Calculated properties

## Al3GaSe6 (Cm)
r2SCAN results
avg. 1NN shell distance (Se site): 2.510 Å